First-principles data

With r²SCAN, we obtain for a Zn atom (with a share of the trapped electrons; neighbours O at 1.94, 1.97 and 2.04 Å; nearest metal In at 2.66 Å; 1.74 Å from the defect) at an O vacancy (charge 0; the missing O was bonded to 2 In, 1 Ga and 1 Zn; nearest metals Zn at 1.7 Å, In at 2.1 Å, In at 2.1 Å, Ga at 2.5 Å and In at 3.3 Å) in amorphous InGaZnO_x (In/Ga/Zn molar ratio 1/2/1) (remark: a learned potential made the glass) a sphere-projected s population difference for the same atom (defective minus defect-free) of 0.05.
With r²SCAN, we obtain for a Ga atom (with a share of the trapped electrons; neighbours O at 1.89, 1.92 and 1.96 Å; nearest metal Ga at 2.63 Å; 1.49 Å from the defect) at an O vacancy (charge 0; the missing O was bonded to 2 Ga and 1 Zn; nearest metals Ga at 1.5 Å, Ga at 1.6 Å, Zn at 2.3 Å, Zn at 3.3 Å and Ga at 3.6 Å) in amorphous Ga-Zn oxide (Ga:Zn = 1:1) (remark: a learned potential made the glass) a sphere-projected s population difference for the same atom (defective minus defect-free) of 0.09.
Calculations on an In atom (with a share of the trapped electrons; neighbours O at 2.05, 2.18, 2.50 and 2.50 Å; nearest metal In at 2.72 Å; 1.36 Å from the defect) at an O vacancy holding one H (charge -1; as H on metal; the missing O was bonded to 2 In and 2 Zn; nearest metals In at 1.4 Å, In at 2.3 Å, Zn at 2.4 Å, Zn at 3.1 Å and Zn at 3.1 Å) in amorphous InGaZnO_x (In/Ga/Zn molar ratio 2/1/3) with r²SCAN (remark: a learned potential made the glass; it may ionize in a larger cell; metals trap two of the electrons, and in HSE06 such forms are almost never as stable as charge +1) yield a sphere-projected s population difference for the same atom (defective minus defect-free) of 0.23.
Calculations on a Ga atom (with a share of the trapped electrons; neighbours O at 1.86, 1.86 and 1.91 Å; nearest metal Ga at 2.40 Å; 1.43 Å from the defect) at an O vacancy (charge 0; the missing O was bonded to 3 Ga; nearest metals Ga at 1.4 Å, Ga at 1.6 Å, Ga at 2.6 Å, Ga at 3.3 Å and Ga at 3.3 Å) in amorphous oxide of Ga and Zn in the atomic ratio 5:1 with r²SCAN (remark: a learned potential made the glass; includes a lasting rearrangement of the glass) yield a sphere-projected s population difference for the same atom (defective minus defect-free) of 0.09.
With r²SCAN, we obtain for a Ga atom (with a share of the trapped electrons; neighbours O at 1.92, 1.94 and 1.95 Å; nearest metal Zn at 2.51 Å; 1.69 Å from the defect) at an O vacancy holding one H (charge -1; as H on metal; the missing O was bonded to 1 Ga and 2 Zn; nearest metals Zn at 1.6 Å, Ga at 1.7 Å, Zn at 2.1 Å, Zn at 3.2 Å and Ga at 3.3 Å) in amorphous InGaZnO_x (In/Ga/Zn molar ratio 1/1/2) (remark: a learned potential made the glass; it may ionize in a larger cell; metals trap two of the electrons, and in HSE06 such forms are almost never as stable as charge +1) a sphere-projected s population difference for the same atom (defective minus defect-free) of 0.13.
Calculations on an In atom (with a share of the trapped electrons; neighbours O at 2.06, 2.21, 2.22 and 2.24 Å; nearest metal In at 3.01 Å; 1.94 Å from the defect) at an O vacancy (charge 0; the missing O was bonded to 3 In; nearest metals In at 1.8 Å, In at 1.9 Å, In at 2.4 Å, Zn at 3.0 Å and In at 3.8 Å) in amorphous oxide of In and Zn in the atomic ratio 5:1 with r²SCAN (remark: a learned potential made the glass) yield a sphere-projected s population difference for the same atom (defective minus defect-free) of 0.07.
Calculations on an In atom (with a share of the trapped electrons; neighbours O at 2.15, 2.31, 2.32, 2.51, 2.55 and 2.65 Å; nearest metal In at 2.95 Å; 2.65 Å from the defect) at interstitial H (charge -1; as a hydroxyl; nearest metals Ga at 2.4 Å, Ga at 2.5 Å, Zn at 2.5 Å, In at 2.7 Å and In at 2.7 Å) in amorphous InGaZnO_x (In/Ga/Zn molar ratio 3/2/1) with r²SCAN (remark: a learned potential made the glass; it may ionize in a larger cell; metals trap two of the electrons, and in HSE06 such forms are almost never as stable as charge +1) yield a sphere-projected s population difference for the same atom (defective minus defect-free) of 0.14.
Calculations on a Zn atom (with a share of the trapped electrons; neighbours O at 1.86 and 1.99 Å; nearest metal Ga at 2.37 Å; 1.39 Å from the defect) at an O vacancy (charge 0; the missing O was bonded to 1 Ga and 3 Zn; nearest metals Zn at 1.4 Å, Ga at 1.7 Å, Zn at 2.5 Å, Zn at 2.7 Å and Zn at 2.8 Å) in amorphous oxide of Ga and Zn in the atomic ratio 1:2 with r²SCAN (remark: a learned potential made the glass) yield a sphere-projected s population difference for the same atom (defective minus defect-free) of 0.13.
Calculations on a Zn atom (with a share of the trapped electrons; neighbours O at 1.95 and 1.97 Å; nearest metal Zn at 2.36 Å; 2.09 Å from the defect) at an O vacancy (charge 0; the missing O was bonded to 1 In and 3 Zn; nearest metals Zn at 1.6 Å, Zn at 2.1 Å, Zn at 2.3 Å, In at 2.6 Å and Zn at 3.3 Å) in amorphous In-Zn oxide (In:Zn = 1:5) with r²SCAN (remark: a learned potential made the glass) yield a sphere-projected s population difference for the same atom (defective minus defect-free) of 0.15.
Calculations on an In atom (with a share of the trapped electrons; neighbours O at 2.15, 2.15, 2.22, 2.23 and 2.50 Å; nearest metal In at 2.98 Å; 2.0 Å from the defect) at an O vacancy with one H 4.1 Å away (charge -1; as H on metal; the missing O was bonded to 2 Ga and 1 Zn; the metals nearest to the vacant site are In at 2.0 Å, In at 2.1 Å, In at 2.4 Å, Ga at 2.8 Å and Ga at 3.5 Å) in amorphous InGaZnO$_4$ (a-InGaZnO$_4$) with r²SCAN (remark: a learned potential made the glass; it may ionize in a larger cell; metals trap two of the electrons, and in HSE06 such forms are almost never as stable as charge +1) yield a sphere-projected s population difference for the same atom (defective minus defect-free) of 0.05.